r2SCAN run on EuFCl [P4/nmm] finished: net magnetic moment μ = 2.33 μB per atom